orthorhombic CrSiO3 (Pmma), two-up, one-down spin sequence by r2SCAN+rVV10 → theoretical bandgap 1.9 eV
SiH4 (I-43m) by rev-vdW-DF2 (remark: doubtful: two programs disagree under rev-vdW-DF2) → atomic volume 13 Å³/atom
orthorhombic AuAg4In (Cmmm) by PBEsol (remark: without LO-TO splitting) → top zone-centre optical mode 162 1/cm
monoclinic Hf4Se5S3 (Pm), Pm site ordering, fraction of unlike pairs = 46% by r2SCAN+D3(BJ) → theoretical smallest valence-to-conduction band gap at the same k-point 0.908 eV
tetragonal SmSeF (P4/nmm), constrained to the SmSF lattice by PBEsol → avg. NN distance r_NN 2.575 Å, ⟨d⟩ from the Se site to its 13 NNs 3.102 Å
monoclinic Ni2AuAgSb4 (P2/m) by r2SCAN → Debye temperature Θ_D from the average sound velocity 218.0 K
tetragonal Mn2CoInN (P4/mmm), under biaxial strain of +2% in the (001) plane by PBEsol → cell parameter a 3.859 Å, c-axis length 3.848 Å, crystallographic density D_x 8.625 g cm⁻³, avg. NN distance r_NN 2.086 Å, shortest bond length from Mn to its first coordination sphere 1.929 Å, longest center-to-vertex distance in the Mn coordination polyhedron 1.929 Å
cubic PbS (Pm-3m) by rSCAN → mean density of states in a window of roughly ±0.2 eV centred on E_F 0.243 states/eV per atom, Fermi-surface average of v_F 3.836 10⁵ m/s
tetragonal Y5SiS4 (I4/m) by PET-OMAD-S (machine-learned potential) → ΔH_f -1.9 eV/atom
tetragonal FePdNi6 (P4/mmm) by HSE06 (remark: doubtful) → ΔH_f -0.1 eV/atom
orthorhombic Zn2Cd2SSeTe2 (Amm2), under biaxial strain of -1.6% in the (001) plane by PBEsol → cell parameter a 4.133 Å, lattice parameter b 8.414 Å, c-axis length 12.31 Å, crystallographic density D_x 5.601 g cm⁻³, avg. NN distance r_NN 2.498 Å, shortest bond length from S to its first coordination sphere 2.403 Å
orthorhombic Ti2NbMoS8 (Pmm2) by r2SCAN+rVV10 → atomic volume 19 Å³/atom
monoclinic Cs4SrCaMg2Bi4 (C2) by SevenNet-0 (machine-learned potential) (remark: doubtful: it relaxed to a cell whose proportions differ from the given one's by over 8%) → energy relative to the I-42m ordering -13.14 meV atom⁻¹
orthorhombic SO2 (Aea2), P = 3 GPa by PBEsol+D3(BJ) → theoretical bandgap 2.3 eV
hexagonal MoTaS2Se2 (P-6m2) by rev-vdW-DF2 → atomic volume 20 Å³/atom
monoclinic C4OS5 (Pc), P = 8 GPa by LDA → hole eff. mass (directional harmonic avg.) 1.059 m₀